Computed values

compound & space group & case & functional & remark & result & experiment \\
\hline
GeBiInTe4 & - & two-dimensional structure & DFT-LDA & doubtful & VBM depth below vacuum 5.18 eV & - \\
Cd2In3GaO8 & R-3m & - & MACE-MPA-0 (machine-learned potential) & without LO-TO splitting & highest Γ-point phonon frequency 590 cm^-1 & - \\
PbGeSi14 & P-42m, #111 & -0.8% uniaxial deformation along [001] & DFT (PBE) & - & strain-induced change in total energy 0.466 meV/atom; uniaxial normal stress (compression negative) -0.846 GPa & - \\
Ti4C3N & Pm-3m, #221 & - & PW91 & - & Poisson's ratio (Voigt–Reuss–Hill average) 0.200; vL (polycrystal) 10.20 km/s; vt (polycrystal) 6.242 km/s; Debye temperature from elastic constants 952.4 K & - \\
ordered ZrGe0.5Si0.5O4 & I-4, #82 & - & DFT-LDA & - & calculated bandgap energy 4.05 eV & - \\
scandium nitride & P63mc, #186 & using the InN cell parameters & PET-OMat-S+D3(BJ) (machine-learned potential) & - & polycrystalline shear modulus in the Voigt-Reuss-Hill approximation 51.55 GPa; Hill-averaged Young's modulus 131.4 GPa; stiffness matrix element C11 178.8 GPa; stiffness matrix element C12 77.84 GPa; stiffness matrix element C13 62.84 GPa; stiffness matrix element C33 127.7 GPa & - \\
SbNbO4 & Cmmm, #65 & - & HSE06@PBE & - & calculated smallest valence-to-conduction band gap at the same k-point 1.499 eV & SbNbO4 (Pna21): band gap 3.1 eV (powder) \\
GaAl2As3 & P3m1, #156 & ε_biax = +2% in the (11-20) plane, all other strains zero & r2SCAN meta-GGA & - & strain-induced change in total energy 9.983 meV/atom; mean in-plane normal stress in the tension-positive convention 3.403 GPa & - \\
Sr2TiNbO6 & P4/mmm, #123 & (001) plane strained biaxially by -2% & DFT (PBE) & - & lattice parameter along the a axis 3.927 angstrom; cell length c 8.104 angstrom; crystal density 5.475 g/cm^3; mean NN distance 2.128 angstrom; shortest Sr–neighbor distance in the first coordination shell 2.730 angstrom; d_max from Sr to its first coordination shell 2.915 angstrom & - \\
ordered MoSe0.5Te1.5 & P3m1, #156 & ε_biax = -2.25% in the (0001) plane, all other strains zero & PBE+D3(BJ) & - & mean NN distance 2.642 angstrom; shortest Te–neighbor distance in the first coordination shell 2.693 angstrom; d_max from Te to its first coordination shell 2.705 angstrom & - \\
WReS2Te2 & P-6m2, #187 & - & r2SCAN+D3(BJ) & - & mean density of states in a window of roughly ±0.2 eV centred on EF 0.298 states/eV per atom & - \\
RuNiSi4 & R-3m, #166 & - & DFT (PBEsol) & - & ΔEf -0.41 eV atom⁻¹ & - \\